According to r2SCAN, a La-on-Ca substitution (La_Ca) (4-fold site) in Ca1 Hf1 O3 (Cmcm) (1/8 substitution) has a calculated widest gap near the Fermi level of 4.643 eV and a calculated gap between filled and empty levels of 0.000 eV.